Calculated properties

Bi2In6PSb3 [Cm] / r²SCAN / V/N: 34.6 A^3/atom
CrV8W3 [C2/m] / GGA-PBEsol / V/N: 13.5 A^3/atom